Calculated properties

Calculations on the transition state of the gas-phase silylation Ir(acac)(cod) + SiHCl3 → Ir(SiCl3)(cod) + Hacac (singlet path, step 2 of 2; Hacac: acetylacetone (enol), acac: acetylacetonate, cod: 1,5-cyclooctadiene) with ωB97X-D3(BJ) yield a r(Ir–O) of the scissile bond of 2.01 Å, a Mayer bond order of the reaction's scissile Ir–O bond of 0.60, a r(H–Si) of the scissile bond of 2.62 Å, a Mayer bond order of the reaction's scissile H–Si bond of 0.05, a r_Ir–Si (bond formed during the reaction) of 2.29 Å and a Mayer bond order for the iridium–silicon bond established in the course of the reaction of 0.94.
With r2SCAN on HSE06 geometries, we obtain for a substitutional Fe impurity at the Ga site paired with a substitutional P impurity at the N site in hexagonal gallium nitride (charge -1, spin 2, about Cs symmetry, nucleus: P with 3 Ga at 2.20 Å and 1 Fe at 2.25 Å, part of the defect, 2.25 Å from the atom with the most spin) an integrated spin magnetization in the atom's Voronoi volume of 0.081 electrons.
Calculations on a substitutional Ti impurity at the La site in A-type lanthanum oxide (charge 0, spin 1/2, about Cs symmetry, nucleus: La with 7 O at 2.34 to 2.77 Å, 3.44 Å from the atom with the most spin) with DFT-HSE06 yield an integrated spin magnetization in the atom's Voronoi volume of 0.004 electrons, a d-projected spin magnetization within the atom's PAW sphere of 0.002 electrons and a f-orbital spin population in the atom's PAW sphere of 0.002 electrons.
With rev-vdW-DF2, we obtain for H₂O on MeCp-covered Rh(211) (MeCp coverage 1.7 nm⁻²) (simulation cell of 1.78 nm² in the surface plane) (remark: the layer rearranges into a lower form than its reference) a shortest O–Rh bond length between adsorbate and surface of 2.35 Å and a longest O-H bond length in the adsorbate of 0.99 Å.
With ωB97X-D3(BJ), we obtain for gaseous SiHI2NHC(CH3)3 a magnitude of the dipole moment of 2.85 D.
Calculations on Sc- and Mo-codoped o-Hf₀.₅Zr₀.₅O₂ (Pca2₁), Sc at 12.5% and Mo at 6.25% of the cation sublattice (σ = 0, single SQS configuration, Hf₁₃Zr₁₃Sc₄Mo₂O₆₄) with DFT-r2SCAN (remark: not checked against measurements) yield a calculated VBM–CBM gap (counting any defect levels) of 2.1 eV.
Calculations on a substitutional N impurity at the P site paired with a Ga vacancy in zinc blende gallium phosphide (charge -1, spin 1, about C3v symmetry, nucleus: Ga with 4 P at 2.36 to 2.37 Å, 4.6 Å from the atom with the most spin, mean of 6 alike) with DFT-HSE06 (remark: the isotropic part lacks core polarization) yield a ⁶⁹Ga principal hyperfine coupling constant (smallest in magnitude) of -4.04 MHz, a gallium-69 hyperfine parameter along the principal axis of second-strongest coupling of -4.21 MHz and a largest-magnitude principal value of the ⁶⁹Ga hyperfine tensor of -4.48 MHz.
With HSE06-D3(BJ)//r2SCAN+rVV10, we obtain for the etch step (*CH2)SiF(CH3)2 + HF(g) + H2O(g) → *CH3 + H2O(g) + SiF2(CH3)2(g) (HF breaking the last Si-C back bond, with H2O as the proton's relay) on α-cristobalite SiO2(101) with 4.9 single silanols per nm² (1.63 nm² cell) (remark: r2SCAN+rVV10 missed its lab check on barriers) an E(TS) − E(adsorbed reactants) of 2.10 eV, a barrier height relative to the separated reactants of 0.84 eV and a reverse barrier from the adsorbed products of 2.88 eV.
Calculations on extra O atom at an interstitial site near the amorphous La₂O₃/amorphous SiO₂ interface (depth 4.8 Å in amorphous SiO₂ measured from interface 2, bonds to 1 O and 1 Si in the 0 charge state and to 2 Si in the -2 state) with DFT-HSE06 (remark: one site in one model; one charge is only metastable; includes a wider rearrangement of the stack; the defect moves or rebonds away from this site; not converged with the cell's size; its depth differs with its charge; this method missed its lab check; includes rebonding) yield an unrelaxed trap level (-1 → -2, initial-state geometry) above the valence band top of amorphous La₂O₃ of 4.74 eV, an E_relax after vertical transition (-1 → -2) of 5.18 eV and a mass-weighted displacement ΔQ between charge states -1 and -2 of 26.4 amu^½ Å.
Calculations on the reactant complex of the gas-phase ligand exchange Ir(acac)3 + AlH3 → IrH(acac)2 + AlH2(acac) (singlet; acac: acetylacetonate) with ωB97X-D3(BJ) yield a r(Ir–O) of the scissile bond of 2.03 Å, a Mayer bond order of the reaction's scissile Ir–O bond of 0.90, a r(Al–H) of the scissile bond of 1.59 Å, a Mayer bond order of the reaction's scissile Al–H bond of 0.96, a r_Ir–H (bond formed during the reaction) of 3.52 Å and a Mayer bond order for the iridium–hydrogen bond established in the course of the reaction of 0.00.
Calculations on Ga on Al's site in InAl3As4 in P-43m (an ordered alloy) with DFT-r2SCAN yield a gallium Bader net charge at a total defect charge of 0 of 0.79 e.
Calculations on the protolytic elimination of HI from SiH₂INH₂ + NH₃ to form SiH₂(NH₂)₂ in the gas phase with ωB97X-D3(BJ) yield a length of the newly formed Si–N bond in the first product of 1.71 Å, a Mayer's bond order for the new silicon-nitrogen bond in the first-listed product of 1.17, a Hirshfeld charge of Si in the first product of 0.39 e, a new H–I bond length in the second product of 1.61 Å and a H-I Mayer BO (bond formed, product 2) of 0.99.
With DD-PBE0 on HSE06 geometries, we obtain for a substitutional La impurity at the Hf site paired with an O vacancy in hafnon (hafnium silicate) (charge +2, spin 1/2, about C1 symmetry, nucleus: Hf with 8 O at 2.04 to 2.29 Å, 2.1 Å from the atom with the most spin) (remark: the defect's images may have set the spin's place; the isotropic part lacks core polarization) a ¹⁷⁷Hf isotropic hyperfine parameter a_iso of -18.5 MHz and an axial part (A∥ − A_iso)/2 of the ¹⁷⁷Hf hyperfine tensor of -0.62 MHz.
Calculations on Ca_Ti at the (0001) I2 stacking fault in titanium (Ti) in P6₃/mmc with DFT-r2SCAN (remark: this method probably overstates the magnetism) yield a nearest-neighbor distance of Ca on the site nearest the fault plane of 3.017 Å, a distance between Ca and its closest neighboring atom, far from the fault of 2.998 Å and a V_rel (far from the fault) of 11.3 Å^3.
With DFT-r2SCAN, we obtain for an excess Rh atom in non-crystalline Nb₂O₅ (q = +3, mean over supercells) (remark: a learned potential made the glass) a Bader charge of Rh at the transition state of migration of 1.24 e, a total magnetisation at the diffusion saddle point of 0.0 μ_B, a nearest-neighbor distance of Rh at the transition state of migration of 1.94 Å and a strain energy of the glass at the transition state of migration of 5.04 eV.
With r2SCAN+rVV10//rev-vdW-DF2, we obtain for atomic O adsorbed on Ni/Si-terminated NiSi(111) precovered with 8.6 CO per nm² (1.16 nm² cell) (remark: the same calculation in rev-vdW-DF2 missed its lab check on clean surfaces; the surface itself rearranges; the layer rearranges into a higher form than its reference, and a lower one may exist) a formation energy relative to H₂O(g) and H₂(g) of -1.25 eV and a ΔE_ads relative to the clean surface (positive = weaker adsorption) of 0.16 eV.